We ran r²SCAN+U on Li₆FeO₄ (P4₂/nmc, tetragonal) and found that its average electron effective mass is 0.64 m₀.
When Mg(NO₃)₂ (Pca2₁, orthorhombic) is calculated with DFT (r2SCAN), the average electron effective mass is 13.00 m₀.
When Sr₂BN₂F (Pnma, orthorhombic) is calculated with DFT (r2SCAN), the average electron effective mass is 0.47 m₀.
When ZnScInTe₃ (Pnma, orthorhombic) is calculated with r²SCAN+rVV10, the average electron effective mass is 0.60 m₀.
When Ca₃Co₂O₇ (Cc, monoclinic) is calculated with r²SCAN+U, the average electron effective mass is 4.80 m₀.
When TlHg2TcCl8 (P-1) is calculated with r²SCAN+rVV10, the average electron effective mass is 2.90 m₀.
We ran r²SCAN+U+rVV10 on CsCrBr₃ (C2/c, monoclinic) and found that its average electron effective mass is 4.10 m₀.
We ran DFT (r2SCAN) on BaPoO₃ (P2₁/m, monoclinic) and found that its average electron effective mass is 1.20 m₀.
When NaMgMoF₆ (P-31c, trigonal) is calculated with r²SCAN+U, the average electron effective mass is 2.10 m₀.
When C₁₃H₁₀N₂O₈ (P-1, triclinic) is calculated with r²SCAN+rVV10, the average electron effective mass is 7.10 m₀.
We ran DFT (r2SCAN) on Sc₂Hf₂O₇ (C2/m, monoclinic) and found that its average electron effective mass is 1.80 m₀.
We ran DFT (r2SCAN) on KLi₂AsS₄ (I-42m, tetragonal) and found that its average electron effective mass is 0.64 m₀.
We ran r²SCAN+U on Na₂YMnO₄ (C2/c, monoclinic) and found that its average electron effective mass is 7.90 m₀.
When Tl₃TiCl₆ (P2₁/c, monoclinic) is calculated with r²SCAN+U+rVV10, the average electron effective mass is 7.30 m₀.
When ordered BeSiAs₀.₅P₁.₅ (C2, monoclinic) is calculated with DFT (r2SCAN), the average electron effective mass is 0.41 m₀.
When RbTlSe2 (I4/mcm) is calculated with r²SCAN+rVV10, the average electron effective mass is 0.38 m₀.
We ran DFT (r2SCAN) on RaScAtO6 (P312) and found that its average electron effective mass is 0.71 m₀.
When C₂₆H₂₄Cl₂CoN₄O₈ (P-1, triclinic) is calculated with r²SCAN+rVV10, the average electron effective mass is 9.40 m₀.
We ran r²SCAN+rVV10 on CH₂N₆O₂ (P-1, triclinic) and found that its average electron effective mass is 7.00 m₀.
When V₂CoIrGe₂ (Pm, monoclinic) is calculated with DFT (r2SCAN), the average electron effective mass is 0.50 m₀.
We ran r²SCAN+rVV10 on PH₄At (P4/nmm, tetragonal) and found that its average electron effective mass is 0.42 m₀.
When YMgScSe₄ (Imma, orthorhombic) is calculated with r²SCAN+rVV10, the average electron effective mass is 0.51 m₀.
When Al₂CS (I-42d, tetragonal) is calculated with DFT (r2SCAN), the average electron effective mass is 0.33 m₀.
When Lu₂Co(SO₄)₂(TeO₃)₂ (P-1, triclinic) is calculated with r²SCAN+U, the average electron effective mass is 13.00 m₀.
We ran DFT (r2SCAN) on NaCdSbS3 (C2/c) and found that its average electron effective mass is 0.50 m₀.
We ran r²SCAN+U on GdY₃Fe₄O₁₂ (Pm, monoclinic) and found that its average electron effective mass is 4.30 m₀.
We ran r²SCAN+rVV10 on Rb₂K₅O₂I₃ (I4/mmm, tetragonal) and found that its average electron effective mass is 0.36 m₀.
We ran r²SCAN+rVV10 on Ag₃BiTe₃ (R-3, rhombohedral) and found that its average electron effective mass is 0.25 m₀.
When CsLiN2H4S2O6 (P-1) is calculated with DFT (r2SCAN), the average electron effective mass is 0.54 m₀.
We ran r²SCAN+rVV10 on K2GeSe3 (P-1) and found that its average electron effective mass is 1.30 m₀.
When PbUO₄ (Pbcm, orthorhombic) is calculated with DFT (r2SCAN), the average electron effective mass is 34.00 m₀.
When KMgZnBr₅ (C2/c, monoclinic) is calculated with r²SCAN+rVV10, the average electron effective mass is 0.35 m₀.